DFT results

Calculations on SnGeGaSb3Te8 (Pm) (ε_[010] = -1.2%, uniaxial) with DFT-LDA yield a mean density of states in a window of roughly ±0.4 eV centred on EF of 0.386 states/eV per atom and a σ (uniaxial, tension positive) of -0.651 GPa. With DFT-LDA, we obtain for MnTi2O4 (I-4m2) (on the lattice of MnCr2O4) a mean density of states in a window of roughly ±0.4 eV centred on EF of 0.472 states/eV per atom, a spin polarization P close to the Fermi level of 4.59 % and a largest atomic spin magnetic moment of 3.509 μ_B. Calculations on Si8Ge3C3Sn2 (P3m1) (uniaxial [0001] strain of +2%, laterally clamped) with GGA-PBE yield a mean density of states in a window of roughly ±0.4 eV centred on EF of 0.228 states/eV per atom, an E_strained − E_unstrained of 4.551 meV/atom and a σ (uniaxial, tension positive) of 3.627 GPa. With DFT-LDA, we obtain for W2GeSi3 (I41md) (ε_[001] = +1%, uniaxial) a mean density of states in a window of roughly ±0.4 eV centred on EF of 0.169 states/eV per atom, an E_strained − E_unstrained of 1.970 meV/atom and a σ (uniaxial, tension positive) of 4.610 GPa. With rev-vdW-DF2, we obtain for W2Mo2GeSi7 (P4mm) a mean density of states in a window of roughly ±0.4 eV centred on EF of 0.144 states/eV per atom. With rev-vdW-DF2, we obtain for Ba2Ti2Fe2As4O (I4/mmm) (+1.2% isotropic strain within the (001) plane) (remark: doubtful) a mean density of states in a window of roughly ±0.4 eV centred on EF of 0.692 states/eV per atom. Calculations on the ruthenium cobalt nickel silicide RuCo2NiSi8 (Cmmm) (at 10 gigapascals) with GGA-PBEsol yield a mean density of states in a window of roughly ±0.4 eV centred on EF of 0.301 states/eV per atom. With GFN1-xTB (tight binding), we obtain for the tungsten molybdenum rhenium sulfide W2MoReS8 (P-6m2) ([1-100], [0001] shear strain component = +4.5%) (remark: doubtful: it relaxed to a cell whose proportions differ from the given one's by over 8%) a mean density of states in a window of roughly ±0.4 eV centred on EF of 0.207 states/eV per atom, an E_strained − E_unstrained of 0.850 meV/atom and a shear stress σs of 0.291 GPa. Calculations on NbSi7C8 (P3m1) (+3% isotropic strain within the (0001) plane) with GGA-PBEsol (remark: doubtful: the average over energy may be far from the value at the Fermi level itself, and can even change the other way) yield a mean density of states in a window of roughly ±0.4 eV centred on EF of 0.125 states/eV per atom. With r²SCAN, we obtain for Ti8Al4CN3 (P2/m) (+3% isotropic strain within the (001) plane) (remark: doubtful: the average over energy may be far from the value at the Fermi level itself, and can even change the other way) a mean density of states in a window of roughly ±0.4 eV centred on EF of 0.437 states/eV per atom. With DFT-LDA, we obtain for the hafnium titanium silicide HfTi3Si8 (C222) a mean density of states in a window of roughly ±0.4 eV centred on EF of 0.338 states/eV per atom. With DFT-LDA, we obtain for the scandium vanadium nitride Sc5VN6 (P-3m1) a mean density of states in a window of roughly ±0.4 eV centred on EF of 0.199 states/eV per atom. With DFT-LDA, we obtain for the tungsten palladium silicide WPdSi (Cm) a mean density of states in a window of roughly ±0.4 eV centred on EF of 0.547 states/eV per atom. Calculations on the titanium molybdenum nitride Ti3Mo5N8 (Pmm2) with GGA-PBE yield a mean density of states in a window of roughly ±0.4 eV centred on EF of 0.328 states/eV per atom. Calculations on Ta2Mo2SeTe7 (P3m1) with GGA-PBE yield a mean density of states in a window of roughly ±0.4 eV centred on EF of 0.443 states/eV per atom. With GGA-PBE, we obtain for the hafnium zirconium niobium oxide HfZrNb2O8 (P-4m2) (remark: doubtful) a mean density of states in a window of roughly ±0.4 eV centred on EF of 0.515 states/eV per atom. With vdW-DF2, we obtain for intermetallic LaYRh6Sn4 (P6/mmm) (remark: doubtful) a mean density of states in a window of roughly ±0.4 eV centred on EF of 0.462 states/eV per atom. With LDA+SOC, we obtain for intermetallic Au3Pd5Sn8 (Pm) (lattice parameters set to Au3Cu5Sn8 values) a mean density of states in a window of roughly ±0.4 eV centred on EF of 0.418 states/eV per atom. Calculations on the tungsten molybdenum nitride WMo2N3 (P-6m2) (uniaxial [0001] strain of -3%, laterally clamped) with GGA-PBEsol yield a mean density of states in a window of roughly ±0.4 eV centred on EF of 0.420 states/eV per atom and a σ (uniaxial, tension positive) of -27.21 GPa. Calculations on the zirconium iron aluminum antimonide Zr4Fe6AlSb (P-3m1) (ferromagnetic) with DFT-LDA yield a mean density of states in a window of roughly ±0.4 eV centred on EF of 0.848 states/eV per atom, a spin polarization P close to the Fermi level of -15.24 % and a largest atomic spin magnetic moment of 1.354 μ_B. Calculations on the tantalum niobium oxide TaNb3O8 (Pmmm) with DFT-LDA yield a mean density of states in a window of roughly ±0.4 eV centred on EF of 0.467 states/eV per atom. With GGA-PBE, we obtain for the cadmium nickel oxide CdNi3O4 (C2/m) ([100], [001] shear strain component = +0.75%) a mean density of states in a window of roughly ±0.4 eV centred on EF of 0.199 states/eV per atom and a largest atomic spin magnetic moment of 1.549 μ_B. Calculations on the titanium aluminum nitride TiAlN2 (P3m1) with GGA-PBEsol yield a mean density of states in a window of roughly ±0.4 eV centred on EF of 0.353 states/eV per atom, a spin polarization P close to the Fermi level of 0.20 % and a largest atomic spin magnetic moment of 0.292 μ_B. With LDA (VWN), we obtain for the cobalt nickel silicide Co3NiSi8 (Cmmm) a mean density of states in a window of roughly ±0.4 eV centred on EF of 0.259 states/eV per atom. Calculations on iron(II) telluride (FeTe) (Cmme) with rev-vdW-DF2 yield a mean density of states in a window of roughly ±0.4 eV centred on EF of 0.830 states/eV per atom and a largest atomic spin magnetic moment of 1.784 μ_B. In the lab, FeTe (P4/nmm) shows an ordered moment of 2 μB (for Fe). Calculations on WMo3SeTe7 (Pm) with PBE+D3(BJ) yield a mean density of states in a window of roughly ±0.4 eV centred on EF of 0.344 states/eV per atom. With r²SCAN, we obtain for the molybdenum zirconium titanium silicide MoZr2TiSi8 (Amm2) ([100], [001] shear strain component = +3.6%) a mean density of states in a window of roughly ±0.4 eV centred on EF of 0.415 states/eV per atom, an E_strained − E_unstrained of 6.081 meV/atom and a shear stress σs of 3.546 GPa. With GGA-PBE, we obtain for NbWTi2O8 (Immm) a mean density of states in a window of roughly ±0.4 eV centred on EF of 0.494 states/eV per atom. With GGA-PBE, we obtain for the ruthenium molybdenum silicide RuMoSi4 (Cmme) (lattice parameters set to NbMoSi4 values) a mean density of states in a window of roughly ±0.4 eV centred on EF of 0.222 states/eV per atom. Calculations on the tungsten molybdenum silicide WMoSi4 (Cmme) (+1% isotropic strain within the (010) plane) with rVV10 yield a mean density of states in a window of roughly ±0.4 eV centred on EF of 0.122 states/eV per atom. With GGA-PBE, we obtain for rock salt hafnium mononitride a mean density of states in a window of roughly ±0.4 eV centred on EF of 0.281 states/eV per atom. Calculations on δ-molybdenum mononitride (P63mc) (ε_[0001] = -1%, uniaxial) with GGA-PBE yield a mean density of states in a window of roughly ±0.4 eV centred on EF of 0.399 states/eV per atom and a σ (uniaxial, tension positive) of -5.874 GPa.